Calculated properties

## Rb2KAu3Bi2 (R-3m, no. 166), under 2 GPa
DFT-PBEsol results
remark: doubtful
static k value: 21.1

## Ba2AgAuSb2 (Pc), +1% uniaxial strain along [100], other dimensions held
DFT-r2SCAN results
remark: without LO-TO splitting
highest-frequency Γ mode without LO–TO splitting: 155 cm-1

## LiYNiSi (F-43m, no. 216), lattice parameters set to LiYPdSi values
rSCAN results
maximum spin magnetic moment on a single atom: 0.000 μ_B

## In2Al3P2Sb3 (R3m, no. 160), under 0.5 GPa
CAM-B3LYP results
cell volume per atom: 27.5 A^3/atom